Computed values

formula  symmetry  case  theory  remark  Δω_harm (¹¹B→¹⁰B at defect B) [cm⁻¹]
wurtzite GaN  P63mc  B on Ga's site next to a vacancy of Ga, charge -2, C1 symmetry, local vibrational mode: the 3rd highest of 5 found about its light atoms, in a phonon gap  r²SCAN  its lab check passed, but had no case like this; the defect has a further local mode, which wasn't calculated  4.2